DFT results

At the HSE06 on r2SCAN geometries level, an O atom (bonded to 2 In, 1 Ga and 1 Zn at 1.83 to 2.40 Å) in amorphous phase of InGaZnO$_4$ (270 K/ps quench) (defect-free, quenched sample 6) (remark: such values missed their lab check; a learned potential made the glass) shows a nuclear quadrupole coupling constant C_Q of ¹⁷O of 2.56 MHz. According to r2SCAN, an O atom (bonded to 4 In; 3.26 Å from the defect) at an O vacancy holding one H (charge +1; as H on metal; the missing O was bonded to 3 In; nearest metals In at 2.0 Å, In at 2.1 Å, In at 2.2 Å, In at 3.7 Å and In at 3.7 Å) in amorphous In-Ga-O with In:Ga = 3:1 (remark: such values missed their lab check; a learned potential made the glass) has a nuclear quadrupole coupling constant C_Q of ¹⁷O of 2.00 MHz and an asymmetry parameter of the nuclear quadrupole interaction of 0.72.